At the r²SCAN+rVV10 level, the point defect Al_Ni in shandite-type Ni3In2Se2 (on 1 of 12 sublattice sites) shows a mean density of states in a window of roughly ±0.4 eV centred on E_F of 0.422 states/eV per atom.
At the HSE06 level, the point defect Pb_Zn in LiNbO3-type zinc metatitanate [R3c] (on 1 of 8 sublattice sites) shows a calculated largest gap near E_F of 3.210 eV and a calculated electronic gap between occupied and empty levels of 3.210 eV. In experiments on undoped ZnTiO3 (R-3), the band gap is 3.1 eV.